Computed values

Task: estimate the DFT-r2SCAN result for Sr₃Ir₈B₆ (Fmmm).
Answer: absorption cross section per particle volume (C_abs/V) for a small sphere immersed in water, 400 to 700 nm 14 μm²/μm³ and absorption cross section per particle volume (C_abs/V) for a small sphere immersed in water, 700 to 1350 nm 5.1 μm²/μm³

Q: What does DFT-r2SCAN give for SrNiPtSi₂ (I-4m2)?
A: The lightness (L*) is 68, the CIELAB red-green coordinate a* is 9, the CIELAB b* (+ yellow, − blue) is 1 and the chroma (C*ab) is 9.

Q: What does r2SCAN+rVV10 give for Ba₂Ni₂Ge (R-3m)?
A: The optical dielectric constant (real part, 633 nm) is -0.26 and the ε2 at 633 nm is 10.

Q: What does DFT-r2SCAN give for LaRhAl₆ (P4/mmm)?
A: The ΔHf is -0.59 eV per atom.